DFT results

| Formula | Space group | Case | expt. | Functional | Remark | Result |
|---|---|---|---|---|---|---|
| AlGa2Ni4Y | R-3m | (11-20) surface plane, 4.0 Å thin film | - | HSE06 | doubtful: it includes the strain energy of another functional's geometry | surface energy 1.63 J/m2 |
| I4STl6 | P4/mnc | neutral missing I atom (v(I)), 44-atom cell, μi = μi(pure element) | - | PET-OMat-S (machine-learned potential) | - | formation energy 1.86 eV |
| Hf4InMgN2 | P-6m2 | (11-20) surface plane, 6.4 Å thin film | - | r2SCAN | - | mean distance to the nearest neighbour 2.337 Å; distance between the film's outermost nuclei 4.809 Å; shortest distance between two atoms 2.058 Å |
| Fe6Co | I4/mmm | - | - | r2SCAN | - | volume 11.6 Å³/atom |
| α-O5V2 | Pmmn | vanadium-site Fe (Fe(V)), 1 out of 8 | - | PBEsol+DMFT | - | largest lasting moment of a d shell in the paramagnet 2.615 μB; largest instantaneous moment of a d shell 2.919 μB |
| Sn5S8Se2 | P-3m1 | Ge substituting for Sn (site 1 of 3), 1 in 15 | - | PET-OMat-S (machine-learned potential) | doubtful: it includes the strain energy of another functional's geometry | substitution energy 0.80 eV |
| zincblende GaN | - | - | band gap 3.3 eV (zincblende, 0 K) | DD-r²SCANH | - | calculated band gap 3.38 eV |
| Mg2Nb2O7 | C2/m | - | - | vdW-DF-C09 | - | calculated band gap 3.45 eV |
| CsO2Tl | R-3m | neutral missing Cs atom (v(Cs)), 28-atom cell, μi = μi(pure element) | - | PBEsol | - | formation energy 2.64 eV |
| Ga2In4P5Sb | C2/m | - | - | HSE06 | - | calculated band gap 0.00 eV |
| HfO2 | P42/nmc | (100) surface, 3.6 Å film | HfO2 (phase not stated): electron affinity 2.5 eV | optB88-vdW | - | electron affinity 2.57 eV |
| ordered BaSe0.5Te0.5 | Pmmn | (010) surface plane, 10.2 Å thin film | - | HSEsol | - | calculated band gap 2.38 eV |
| hexagonal MoSi2 | - | Mo-site Ca (Ca(Mo)), 1 out of 9 | - | PBEsol | - | calculated gap between filled and empty levels 0.000 eV |
| ordered Rb0.8K0.2H | R-3m | (11-20) surface plane, 8.3 Å thin film | - | LDA | - | calculated smallest direct gap 2.373 eV |
| YRuAl11 | P-1 | neutral N interstitial, 26-atom cell | - | r2SCAN | - | density of states within about 0.4 eV of the Fermi level 0.352 states/eV per atom |
| K2NiF4-type Ca2O4Si | I4/mmm | - | - | revPBE0 | - | calculated widest gap near the Fermi level 6.989 eV; calculated gap between filled and empty levels 6.989 eV |